Simulation summary

crystal	space group	case	functional	result
rhodium germanide (Rh<sub>5</sub>Ge)	C2/m, #12	+1.5% biaxial strain in the (001) plane	r2SCAN	longest Ge–X distance (X = first-shell neighbor) 2.749 Å; (001) out-of-plane strain -1.095 %
Al4 As1 Ga1 N2 P4	Cm, #8	-	PBEsol	min. optical phonon freq. at Γ (imag. as negative) 74.38 cm⁻¹